[B3PW91] C10H10AuN2S8 in P-1: theoretical minimum direct energy gap = 0.804 eV
[r²SCAN] monoclinic La4PbAsTe2 in P2/m: mean distance d_avg of the 6 nearest atoms from the Pb site = 3.199 Å
[HSE06] monoclinic MgPb3S4 in C2/m, +1% biaxial strain in the (001) plane: theoretical bandgap = 1.4 eV
[GW (G0W0@PBEsol)] CuAu-ordered InGaP2 in P-4m2, -2.4% biaxial strain in the (001) plane: theoretical bandgap = 1.7 eV [experiment: unstrained Ga0.5In0.5P (alloy, F-43m): band gap = 1.9 eV (298 K, direct, random alloy (disordered Ga/In))]
[SCAN] hexagonal WNi7 in P-6m2: electronic DOS in a window of about ±0.2 eV centered on the Fermi energy = 0.945 states/eV per atom
[optB88-vdW] tetragonal Ru2N in I41/amd (remark: doubtful: it includes the strain energy of another functional's geometry): formation energy = 0.4 eV per atom
[r²SCAN] rhombohedral Ga5Al2As4Bi3 in R3m: average volume per atom = 27 Å³/atom
[HSE06] Gd2O2Te in I4/mmm: net magnetic moment μ = 2.8 μB per atom
[MACE-MPA-0 (machine-learned potential)] rhombohedral SnGeSeTe in R3m, +2% biaxial strain in the (10-10) plane, other dimensions held: E_strain = 4.699 meV/atom, avg. in-plane stress (+ = tension) = 1.272 GPa
[PBEsol] tetragonal ordered In0.6Ga0.4P in P4/mmm: theoretical bandgap = 0.0 eV
[PBEsol] trigonal SrAlGeH in P3m1, +2% biaxial strain in the (10-10) plane: me* = 0.21 m₀
[PBEsol] triclinic Hg2SnGeSb3P in P1: formation energy = 0.1 eV per atom
[PBEsol] tetragonal Ba4Mg3Cu in P4/mmm (remark: without LO-TO splitting): ω_max(Γ) = 163 cm^-1
[LDA] orthorhombic ScAgAlSn in Pmmm: lowest Γ-point phonon frequency excluding acoustic modes (imaginary reported as negative) = 72.20 cm^-1
[HISS+SOC] cubic HfPo in F-43m (remark: doubtful): average electron speed at the Fermi level = 3.025 10⁵ m/s
[PBEsol] ZrNiSi2 in Cmcm: compression modulus = 171 GPa